{"compound": "CsRb2ThBr8", "space_group": "P2/m, No. 10", "method": "r2SCAN+rVV10", "d_NN(Th–Br) [Å]": 2.83, "closest Br–Br contact distance [Å]": 2.96, "d_NN(Rb–Br) [Å]": 3.31, "d_NN(Cs–Br) [Å]": 3.79}
{"compound": "Li2AgGe", "space_group": "R-3m", "method": "r²SCAN", "closest Ge–Ge contact distance [Å]": 2.53, "d_NN(Li–Ag) [Å]": 2.62, "closest Li–Li contact distance [Å]": 2.62, "d_NN(Ag–Ge) [Å]": 2.64}
{"compound": "BaAl2Ti2O8", "space_group": "P-3, No. 147", "method": "r²SCAN", "d_NN(Al–O) [Å]": 1.73, "d_NN(Ti–O) [Å]": 1.76, "d_NN(Ba–O) [Å]": 2.78}
{"compound": "Sr4Ta3O10", "space_group": "I4/mmm, No. 139", "method": "r²SCAN", "d_NN(Ta–O) [Å]": 2.00, "d_NN(Sr–O) [Å]": 2.42}